crystal, space group, functional, energy of formation [eV/atom]
Ba3Mg3In2Ga, P-62m, r2SCAN, -0.3